First-principles data

Si$_{2}$GeC (P-4m2) by LAK (remark: doubtful: the cell and its end members may not have kept one structure) -> ΔH$_{mix}$ relative to SiC (F-43m) and SiGe (F-43m) 505.9 meV atom⁻¹